Calculated properties

Q: What does r²SCAN give for thallium nickelate (TlNiO$_3$) [Pnma]?
A: The site moments (Ni) is 0.97 μB.

Task: estimate the r²SCAN result for L12 MnNi$_3$ [Pm-3m].
Answer: site moments (Mn) 3.54 μB and site moments (Ni) 0.74 μB
In experiments on it, the ordered moment is 3.18 μB (Cu3Au type, ordered, for Mn, 298 K, neutron diffraction) and the ordered moment is 0.3 μB (powder, for Ni, ordered, W = 0.905, neutron diffraction).

Q: What does r2SCAN+rVV10 give for Ag2Cl6Rh [R-3, no. 148]?
A: The site moments (Ag) is 0.16 μB, the site moments (Rh) is 0.15 μB and the site moments (Cl) is 0.07 μB.

Task: estimate the r2SCAN+rVV10 result for C$_{20}$H$_{28}$N$_8$Na$_2$NiO$_6$ [P-1].
Answer: site moments (Ni) 1.65 μB

Q: What does r2SCAN+rVV10 give for MnNbSe$_4$ [P2/m]?
A: The site moments (Mn) is 3.63 μB and the site moments (Nb) is 0.38 μB.

Task: estimate the r²SCAN result for Ca2MnGaO5 [Ima2].
Answer: site moments (Mn) 3.29 μB

Task: estimate the r²SCAN result for Mn$_3$Co$_4$Si [I4/mmm].
Answer: site moments (Co) 1.11 μB and site moments (Si) -0.09 μB

Task: estimate the r²SCAN result for Cr$_2$P$_5$O$_{16}$ [P2/c].
Answer: site moments (Cr) 2.07 μB

Task: estimate the r²SCAN result for TiV$_3$O$_8$ [Cm].
Answer: site moments (Ti) 0.05 μB